Simulation summary

According to HSE06, Al_{Si}-B_{Si} in zircon-type hafnium silicate (charge -1, spin 1/2, about Cs symmetry, nucleus: Al with 4 O at 1.72 to 1.73 Å, part of the defect, 3.2 Å from the atom with the most spin) has a quadrupole coupling constant C_Q(²⁷Al) of -9.39 MHz, a η_Q of 0.10 and a Voronoi atomic spin population ρ of -0.001 electrons. According to r²SCAN+rVV10, the etch step (*N)2(*NH)SiCl + HF(g) + HF(g) → (*N)(*NH)SiClF + *NH + HF(g) (HF breaking the Si-N back bond (to *N), with a second HF as the proton's relay) on β-Si₃N₄(0001) surface with 6.0 Cl atoms and 6.0 NH groups per nm² (1.50 nm² slab model) (remark: the saddle covers only a later part of the step) has a zero-point energy term ΔZPE in the reaction barrier from the adsorbed state of 0.02 eV and a transition-state ZPVE relative to that of the separated reactants of 0.14 eV. According to r²SCAN+rVV10, Ti/wurtzite ZnO(101̄0) (single adatom, bare surface) has a minimum adatom–O distance at the TS of the lowest-barrier hop of 1.80 Å, a transition-state height above the clean surface's topmost atom, for the lowest-barrier hop of 1.61 Å, a Bader charge at the saddle point for the most favorable hop of 1.05 e and a magnitude of the adatom's Hirshfeld magnetic moment (spin only) at the easiest hop's transition state of 1.89 μ_B. According to HISS, Sr_{La} in hexagonal lanthanum oxide (space group P3̄m1) (M_tot = 1 μ_B at q = 0, M_tot = 0 μ_B at q = -1) (remark: the same atoms are lower as another defect; the host itself traps this carrier about as well; this method missed its lab check) has a trap level E_t − E_v (0/-1) of 1.03 eV and a trap depth E_c − E_t (0/-1) of 4.86 eV. According to transition-state theory on RPBE//r²SCAN+rVV10, the reaction O-H* + AlMe3 → O-AlMe2* + CH4 (first ligand exchange) on dried amorphous SiO2, with strained, exposed Si and 1.4 free OH per nm² (lateral cell area of 1.45 nm²) (remark: r2SCAN+rVV10 missed its lab check on barriers; one patch of a glass that a learned potential made) has a log rate (base 10, s⁻¹ per free site) with the gas at 1 Torr as the initial state, at 300 °C of -2.3 and a log rate (base 10, s⁻¹ per free site) with the gas at 1 Torr as the initial state, at 400 °C of -1.9. At the PBE0-D3(BJ)//ωB97X-D3(BJ) level, the vapor-phase conversion of SiF₂(CH₃)₂ and Al(CH₃)₃ into SiF(CH₃)₃ and Al(CH₃)₂F by exchange of ligands (remark: not checked against measurements) shows an enthalpy change from reactants to products at 298 K of -42.5 kJ mol⁻¹. According to HISS, interstitial Si in diamond cubic Si (space group Fd-3m) (net spin 1 μB at charge +1 and 0 μB at charge 0, in a metastable form at charge +1) (remark: one charge is never the lowest (negative U); such values missed their lab check) has a photon energy of vertical emission on electron capture at charge +1, if radiative of 0.47 eV, an E_abs for electron photoemission to the conduction band from q = 0 (vertical) of 1.21 eV, an E_em^vert (h⁺ capture, initial q = 0) of 0.20 eV and a vertical absorption energy for exciting a valence band electron to the defect at charge +1 of 0.95 eV. At the HSE06 level, an O vacancy near the interface of ZrO2/SiO2 on Si(001) (2.8 Å into the amorphous ZrO2 from interface 3, the second interface of SiO2 with ZrO2, at a site bonded to 4 Zr) (remark: one site in one model) shows a net spin magnetic moment in charge state 0 of 0.00 μ_B and a closest Zr–Zr distance across the vacancy at charge 0 of 3.26 Å. According to ωB97M-V/SMD//B3LYP-D4, the oxidation of the Ge–Si bond in the SiGe cluster model GeH(OH)₂-SiH₃ by H₂O₂ in aqueous solution (microsolvated by 3 additional H2O, c(etchant) = 1 mol/L, oxidation in multiple steps) (remark: this method missed its lab check) has an electronic energy of TS1 (Si–O bond formation and 2 H transfers) relative to the separated reactants of 24.7 kJ mol⁻¹ and an electronic energy of the second saddle point (Ge-Si breaking) relative to the separated-reactant asymptote of 19.4 kJ mol⁻¹. According to PBEsol, the band of the umbrella of CH3 bonded to Ru and Si (2 modes per cell) at the reacting site after the step SiHMe3 → SiMe3* + H* on clean Ru(0001) (A_cell = 1.0 nm²) (remark: not checked against measurements; the product may have lower forms) has an IR band intensity per simulation cell (electric field along the surface normal) of 5.7 km/mol. At the r²SCAN level, Si on Hf's site next to Ta on Hf's site in monoclinic HfO2 (space group P21/c) (in its lowest form at each charge) (remark: not checked against measurements) shows a defect relaxation volume in charge state +1 at E_F = E_VBM of -4.6 Å3, a relaxation volume in charge state +1 with the Fermi level at the conduction band minimum of -3.7 Å3, a rate of change of the formation energy with equibiaxial tensile strain in (001), charge +1, Fermi level at the top of the valence band of 156 meV/% and a dE^f/dε under [100] uniaxial tension, charge state +1, E_F = E_V of 26 meV/%. At the rev-vdW-DF2 level, an ordered monolayer of the amine C18H39N (R-NH2 → RNH2*, R = octadecyl) on clean Ni(111) (surface density 3.85 molecules per nm², 1 in each cell) shows a tail gauche bond count of 0 per cell, a mean count of surface attachment bonds of 1 per molecule and a molecule–substrate bond length d(N–Ni) of 2.06 Å.